Task: estimate the HSE06 with spin–orbit coupling result for free carriers (electrons) in monoclinic TlAgV₂O₆ [C2/c] (remark: The electrons are so heavy that they may hop rather than move in bands, which the calculation assumes).
Answer: Seebeck coefficient at 900 K and a carrier concentration of 1e+18 cm⁻³ -857 μV/K, Seebeck coefficient at 900 K and a carrier concentration of 1e+19 cm⁻³ -659 μV/K, Seebeck coefficient at 900 K and a carrier concentration of 1e+20 cm⁻³ -460 μV/K and Seebeck coefficient at 900 K and a carrier concentration of 1e+21 cm⁻³ -262 μV/K

Task: estimate the r2SCAN with spin–orbit coupling result for free carriers (electrons) in hexagonal YbGa₂ [P6₃/mmc] (remark: The undoped crystal's own electrons and holes change the coefficient by 10 μV/K or more up to 10²¹ per cm³ at 300 K, up to 10²¹ at 600 K and up to 10²¹ at 900 K, and the second set's often at heavier doping and lower temperature too. Those values hang on the overlap, and on giving electrons and holes the same relaxation time. r2SCAN can close a real gap).
Answer: Seebeck coefficient at 900 K and a carrier concentration of 1e+18 cm⁻³ -72 μV/K, Seebeck coefficient at 900 K and a carrier concentration of 1e+19 cm⁻³ -72 μV/K, Seebeck coefficient at 900 K and a carrier concentration of 1e+20 cm⁻³ -71 μV/K and Seebeck coefficient at 900 K and a carrier concentration of 1e+21 cm⁻³ -66 μV/K

Q: What does HSE06 with spin–orbit coupling give for electrons in Tl2O [R-3m]?
A: The Seebeck coefficient at 900 K and a carrier concentration of 1e+18 cm⁻³ is -400 μV/K, the Seebeck coefficient at 900 K and a carrier concentration of 1e+19 cm⁻³ is -401 μV/K, the Seebeck coefficient at 900 K and a carrier concentration of 1e+20 cm⁻³ is -218 μV/K and the Seebeck coefficient at 900 K and a carrier concentration of 1e+21 cm⁻³ is -80 μV/K.

Q: What does r2SCAN with spin–orbit coupling give for free carriers (electrons) in monoclinic Ba₂Sr(BO₃)₂ [C2/m]?
A: The Seebeck coefficient at 900 K and a carrier concentration of 1e+18 cm⁻³ is -591 μV/K, the Seebeck coefficient at 900 K and a carrier concentration of 1e+19 cm⁻³ is -394 μV/K, the Seebeck coefficient at 900 K and a carrier concentration of 1e+20 cm⁻³ is -205 μV/K and the Seebeck coefficient at 900 K and a carrier concentration of 1e+21 cm⁻³ is -67 μV/K.

Task: estimate the r2SCAN with spin–orbit coupling result for mobile holes (h⁺) in tetragonal Be₂TeSe [P-4m2].
Answer: Seebeck coefficient at 900 K and a carrier concentration of 1e+18 cm⁻³ 602 μV/K, Seebeck coefficient at 900 K and a carrier concentration of 1e+19 cm⁻³ 407 μV/K, Seebeck coefficient at 900 K and a carrier concentration of 1e+20 cm⁻³ 231 μV/K and Seebeck coefficient at 900 K and a carrier concentration of 1e+21 cm⁻³ 103 μV/K

Q: What does HSE06 with spin–orbit coupling give for mobile holes (h⁺) in orthorhombic cesium tetrachloroaluminate (CsAlCl₄) [Pnma] (remark: The holes are so heavy that they may hop rather than move in bands, which the calculation assumes)?
A: The Seebeck coefficient at 900 K and a carrier concentration of 1e+18 cm⁻³ is 818 μV/K, the Seebeck coefficient at 900 K and a carrier concentration of 1e+19 cm⁻³ is 620 μV/K, the Seebeck coefficient at 900 K and a carrier concentration of 1e+20 cm⁻³ is 422 μV/K and the Seebeck coefficient at 900 K and a carrier concentration of 1e+21 cm⁻³ is 226 μV/K.

Task: estimate the r2SCAN with spin–orbit coupling result for holes in Ca3WO6 [R-3] (remark: The holes are so heavy that they may hop rather than move in bands, which the calculation assumes).
Answer: Seebeck coefficient at 900 K and a carrier concentration of 1e+18 cm⁻³ 860 μV/K, Seebeck coefficient at 900 K and a carrier concentration of 1e+19 cm⁻³ 662 μV/K, Seebeck coefficient at 900 K and a carrier concentration of 1e+20 cm⁻³ 464 μV/K and Seebeck coefficient at 900 K and a carrier concentration of 1e+21 cm⁻³ 265 μV/K

Task: estimate the r2SCAN with spin–orbit coupling result for free carriers (electrons) in orthorhombic lanthanum zirconate (La₂Zr₂O₇) [Cmc2₁].
Answer: Seebeck coefficient at 900 K and a carrier concentration of 1e+18 cm⁻³ -686 μV/K, Seebeck coefficient at 900 K and a carrier concentration of 1e+19 cm⁻³ -487 μV/K, Seebeck coefficient at 900 K and a carrier concentration of 1e+20 cm⁻³ -289 μV/K and Seebeck coefficient at 900 K and a carrier concentration of 1e+21 cm⁻³ -96 μV/K

Task: estimate the HSE06 with spin–orbit coupling result for free carriers (electrons) in cubic Ga₇AlSb₈ [F-43m].
Answer: Seebeck coefficient at 900 K and a carrier concentration of 1e+18 cm⁻³ -511 μV/K, Seebeck coefficient at 900 K and a carrier concentration of 1e+19 cm⁻³ -349 μV/K and Seebeck coefficient at 900 K and a carrier concentration of 1e+20 cm⁻³ -184 μV/K

Task: estimate the HSE06 with spin–orbit coupling result for free carriers (electrons) in beta-barium tetraborate.
Answer: Seebeck coefficient at 900 K and a carrier concentration of 1e+18 cm⁻³ -740 μV/K, Seebeck coefficient at 900 K and a carrier concentration of 1e+19 cm⁻³ -542 μV/K, Seebeck coefficient at 900 K and a carrier concentration of 1e+20 cm⁻³ -344 μV/K and Seebeck coefficient at 900 K and a carrier concentration of 1e+21 cm⁻³ -153 μV/K

Q: What does HSE06 with spin–orbit coupling give for holes in BaCa2(CO3)2F2 [Cmcm]?
A: The Seebeck coefficient at 900 K and a carrier concentration of 1e+18 cm⁻³ is 817 μV/K, the Seebeck coefficient at 900 K and a carrier concentration of 1e+19 cm⁻³ is 619 μV/K, the Seebeck coefficient at 900 K and a carrier concentration of 1e+20 cm⁻³ is 421 μV/K and the Seebeck coefficient at 900 K and a carrier concentration of 1e+21 cm⁻³ is 222 μV/K.

Q: What does r2SCAN with spin–orbit coupling give for mobile holes (h⁺) in tetragonal Rb₃PtH₅ [P4/mbm]?
A: The Seebeck coefficient at 900 K and a carrier concentration of 1e+18 cm⁻³ is 669 μV/K, the Seebeck coefficient at 900 K and a carrier concentration of 1e+19 cm⁻³ is 471 μV/K, the Seebeck coefficient at 900 K and a carrier concentration of 1e+20 cm⁻³ is 276 μV/K and the Seebeck coefficient at 900 K and a carrier concentration of 1e+21 cm⁻³ is 108 μV/K.

Q: What does r2SCAN with spin–orbit coupling give for mobile holes (h⁺) in monoclinic Sr₅Ge₂N₆ [C2/c]?
A: The Seebeck coefficient at 900 K and a carrier concentration of 1e+18 cm⁻³ is 736 μV/K, the Seebeck coefficient at 900 K and a carrier concentration of 1e+19 cm⁻³ is 538 μV/K, the Seebeck coefficient at 900 K and a carrier concentration of 1e+20 cm⁻³ is 340 μV/K and the Seebeck coefficient at 900 K and a carrier concentration of 1e+21 cm⁻³ is 150 μV/K.

Task: estimate the HSE06 with spin–orbit coupling result for mobile holes (h⁺) in orthorhombic BaSr₃Si₂ [Pmc2₁].
Answer: Seebeck coefficient at 900 K and a carrier concentration of 1e+18 cm⁻³ -109 μV/K, Seebeck coefficient at 900 K and a carrier concentration of 1e+19 cm⁻³ 341 μV/K, Seebeck coefficient at 900 K and a carrier concentration of 1e+20 cm⁻³ 248 μV/K and Seebeck coefficient at 900 K and a carrier concentration of 1e+21 cm⁻³ 114 μV/K

Task: estimate the r2SCAN with spin–orbit coupling result for mobile holes (h⁺) in tetragonal AgCuHgSiSe₄ [I-4] (remark: The undoped crystal's own electrons and holes change the coefficient by 10 μV/K or more up to 10¹⁸ per cm³ at 300 K, up to 10¹⁹ at 600 K and up to 10²⁰ at 900 K, and the second set's often at heavier doping and lower temperature too. Those values, of which some even have their sign reversed, hang on the gap, and on giving electrons and holes the same relaxation time. r2SCAN usually makes a gap too narrow. HSE06 gives these bands a gap of 0.80 eV).
Answer: Seebeck coefficient at 900 K and a carrier concentration of 1e+18 cm⁻³ -97 μV/K, Seebeck coefficient at 900 K and a carrier concentration of 1e+19 cm⁻³ -50 μV/K, Seebeck coefficient at 900 K and a carrier concentration of 1e+20 cm⁻³ 273 μV/K and Seebeck coefficient at 900 K and a carrier concentration of 1e+21 cm⁻³ 193 μV/K

Task: estimate the HSE06 with spin–orbit coupling result for free carriers (electrons) in orthorhombic BaAl₂Si₂ [Pnma].
Answer: Seebeck coefficient at 900 K and a carrier concentration of 1e+18 cm⁻³ -11 μV/K, Seebeck coefficient at 900 K and a carrier concentration of 1e+19 cm⁻³ -14 μV/K, Seebeck coefficient at 900 K and a carrier concentration of 1e+20 cm⁻³ -40 μV/K and Seebeck coefficient at 900 K and a carrier concentration of 1e+21 cm⁻³ -47 μV/K

Q: What does HSE06 with spin–orbit coupling give for free carriers (electrons) in tetragonal Ag₂BeSiTe₄ [I-4]?
A: The Seebeck coefficient at 900 K and a carrier concentration of 1e+18 cm⁻³ is -603 μV/K, the Seebeck coefficient at 900 K and a carrier concentration of 1e+19 cm⁻³ is -406 μV/K, the Seebeck coefficient at 900 K and a carrier concentration of 1e+20 cm⁻³ is -224 μV/K and the Seebeck coefficient at 900 K and a carrier concentration of 1e+21 cm⁻³ is -96 μV/K.

Q: What does r2SCAN with spin–orbit coupling give for mobile holes (h⁺) in tetragonal CuZn₂AlS₄ [I-42m]?
A: The Seebeck coefficient at 900 K and a carrier concentration of 1e+18 cm⁻³ is 816 μV/K, the Seebeck coefficient at 900 K and a carrier concentration of 1e+19 cm⁻³ is 618 μV/K, the Seebeck coefficient at 900 K and a carrier concentration of 1e+20 cm⁻³ is 421 μV/K and the Seebeck coefficient at 900 K and a carrier concentration of 1e+21 cm⁻³ is 232 μV/K.

Q: What does HSE06 with spin–orbit coupling give for mobile holes (h⁺) in monoclinic BaSnV₂O₈ [C2/m]?
A: The Seebeck coefficient at 900 K and a carrier concentration of 1e+18 cm⁻³ is 794 μV/K, the Seebeck coefficient at 900 K and a carrier concentration of 1e+19 cm⁻³ is 596 μV/K, the Seebeck coefficient at 900 K and a carrier concentration of 1e+20 cm⁻³ is 398 μV/K and the Seebeck coefficient at 900 K and a carrier concentration of 1e+21 cm⁻³ is 206 μV/K.

Q: What does HSE06 with spin–orbit coupling give for free carriers (electrons) in tetragonal silver metaborate (AgBO₂) [I-42d]?
A: The Seebeck coefficient at 900 K and a carrier concentration of 1e+18 cm⁻³ is -544 μV/K, the Seebeck coefficient at 900 K and a carrier concentration of 1e+19 cm⁻³ is -347 μV/K and the Seebeck coefficient at 900 K and a carrier concentration of 1e+20 cm⁻³ is -164 μV/K.

Q: What does r2SCAN with spin–orbit coupling give for mobile holes (h⁺) in orthorhombic CuMg₁₄AlO₁₆ [Pmmm] (remark: The undoped crystal's own electrons and holes change the coefficient by 10 μV/K or more up to 10¹⁸ per cm³ at 900 K, and the second set's often at heavier doping and lower temperature too. Those values hang on the gap, and on giving electrons and holes the same relaxation time. r2SCAN usually makes a gap too narrow. HSE06 gives these bands a gap of 2.64 eV)?
A: The Seebeck coefficient at 900 K and a carrier concentration of 1e+18 cm⁻³ is 661 μV/K, the Seebeck coefficient at 900 K and a carrier concentration of 1e+19 cm⁻³ is 548 μV/K, the Seebeck coefficient at 900 K and a carrier concentration of 1e+20 cm⁻³ is 350 μV/K and the Seebeck coefficient at 900 K and a carrier concentration of 1e+21 cm⁻³ is 141 μV/K.

Q: What does r2SCAN with spin–orbit coupling give for mobile holes (h⁺) in rhombohedral holmium aluminum borate (HoAl₃(BO₃)₄) [R32] (remark: The holes are so heavy that they may hop rather than move in bands, which the calculation assumes)?
A: The Seebeck coefficient at 900 K and a carrier concentration of 1e+18 cm⁻³ is 963 μV/K, the Seebeck coefficient at 900 K and a carrier concentration of 1e+19 cm⁻³ is 765 μV/K, the Seebeck coefficient at 900 K and a carrier concentration of 1e+20 cm⁻³ is 567 μV/K and the Seebeck coefficient at 900 K and a carrier concentration of 1e+21 cm⁻³ is 371 μV/K.

Q: What does HSE06 with spin–orbit coupling give for mobile holes (h⁺) in tetragonal AgMg₂InSe₄ [I-42m]?
A: The Seebeck coefficient at 900 K and a carrier concentration of 1e+18 cm⁻³ is 749 μV/K, the Seebeck coefficient at 900 K and a carrier concentration of 1e+19 cm⁻³ is 551 μV/K, the Seebeck coefficient at 900 K and a carrier concentration of 1e+20 cm⁻³ is 355 μV/K and the Seebeck coefficient at 900 K and a carrier concentration of 1e+21 cm⁻³ is 176 μV/K.

Q: What does HSE06 with spin–orbit coupling give for holes in NaLaTiO4 [P4/nmm] (remark: The holes are so heavy that they may hop rather than move in bands, which the calculation assumes)?
A: The Seebeck coefficient at 900 K and a carrier concentration of 1e+18 cm⁻³ is 892 μV/K, the Seebeck coefficient at 900 K and a carrier concentration of 1e+19 cm⁻³ is 694 μV/K, the Seebeck coefficient at 900 K and a carrier concentration of 1e+20 cm⁻³ is 495 μV/K and the Seebeck coefficient at 900 K and a carrier concentration of 1e+21 cm⁻³ is 296 μV/K.